Computed values

amorphous InGaZnO4, Ga atom (neighbours O at 1.83, 1.83 and 1.87 Å; nearest metal Zn at 2.91 Å; 2.07 Å from the defect) at an O vacancy holding one H (charge 0; as H on metal; the missing O was bonded to 1 Ga and 3 Zn; nearest metals Zn at 1.7 Å, Zn at 1.9 Å, Ga at 2.1 Å, Zn at 2.2 Å and In at 3.4 Å) by r²SCAN (remark: a learned potential made the glass; it may ionize in a larger cell; this form is never the stable one in HSE06) => s-orbital spin population in the atom's PAW sphere 0.026 electrons, n_p↑ − n_p↓ within the atomic PAW sphere 0.041 electrons, spin-up minus spin-down d occupation in the atom's PAW sphere 0.011 electrons